Calculated properties

free-standing HfO$_{2}$ slab (parent phase: polar orthorhombic Pca21, orientation: (100), cation layers: 6), polar axis: c, supercell: 1×2 (51 Å²), surfaces: bare, defects per supercell: 1 Mg_Hf + 1 V_O, dopant position: second cation layer / one-shot HSE06 on r²SCAN+rVV10 orbitals and geometries (remark: the same calculation in r2SCAN+rVV10 missed its lab check; the doped film is only metastable with the dopants in the middle; includes a rearrangement of a face with the dopants in the middle) / E$_{seg}$ (vs. film center, < 0 favorable): -0.761 eV per Mg